Computed values

rhombohedral SrBi$_{2}$Se$_{4}$ (space group R$\bar{3}$m, #166)
functional: r²SCAN+SOC
hole-band spin splitting: 0.00 meV
spin-splitting parameter α of the valence band: 0.00 eV Å
spin splitting of the conduction band: 0.00 meV
CB spin-splitting coefficient α: 0.00 eV Å

LiSrAlF$_{6}$ (LiSAF)
functional: r²SCAN+SOC
hole-band spin splitting: 0.00 meV
spin-splitting parameter α of the valence band: 0.00 eV Å
spin splitting of the conduction band: 0.00 meV
CB spin-splitting coefficient α: 0.00 eV Å

triclinic C$_{16}$H$_{15}$NO$_{3}$S$_{2}$ (space group P$\bar{1}$, #2)
functional: r²SCAN+SOC
hole-band spin splitting: 0.00 meV
spin-splitting parameter α of the valence band: 0.00 eV Å
spin splitting of the conduction band: 0.00 meV
CB spin-splitting coefficient α: 0.00 eV Å

monoclinic Sr$_{2}$B$_{2}$O$_{5}$ (space group P2$_{1}$/c, #14)
functional: r²SCAN+SOC
hole-band spin splitting: 0.00 meV
spin-splitting parameter α of the valence band: 0.00 eV Å
spin splitting of the conduction band: 0.00 meV
CB spin-splitting coefficient α: 0.00 eV Å

orthorhombic Ca$_{5}$Si$_{2}$As$_{6}$ (space group Pbam, #55)
functional: r²SCAN+SOC
hole-band spin splitting: 0.00 meV
spin-splitting parameter α of the valence band: 0.00 eV Å
spin splitting of the conduction band: 0.00 meV
CB spin-splitting coefficient α: 0.00 eV Å

C10H7NS (space group P-1)
functional: r²SCAN+SOC
hole-band spin splitting: 0.00 meV
spin-splitting parameter α of the valence band: 0.00 eV Å
spin splitting of the conduction band: 0.00 meV
CB spin-splitting coefficient α: 0.00 eV Å

monoclinic C$_{8}$H$_{4}$Cu$_{2}$IN$_{5}$ (space group C2/c, #15)
functional: r²SCAN+SOC
hole-band spin splitting: 0.00 meV
spin-splitting parameter α of the valence band: 0.00 eV Å
spin splitting of the conduction band: 0.00 meV
CB spin-splitting coefficient α: 0.00 eV Å

K3NaTl2Cl6 (space group C2/m)
functional: r²SCAN+SOC
hole-band spin splitting: 0.00 meV
spin-splitting parameter α of the valence band: 0.00 eV Å
spin splitting of the conduction band: 0.00 meV
CB spin-splitting coefficient α: 0.00 eV Å